First-principles data

According to HSE06 hybrid DFT, an O vacancy with added H near the HfO₂/GaN(0001) interface (a-HfO₂/GaN(0001) Ga-face, interface 1, 0.8 Å into the a-HfO₂) (remark: one site in one model; includes a wider rearrangement of the stack; a lower structure may be missing; the passivant doesn't stay bonded at the defect; not checked against measurements) has an E_B for H relative to H_i 4.6 Å into a-HfO₂ (E_F at GaN VBM, E_B > 0 bound) of -0.46 eV.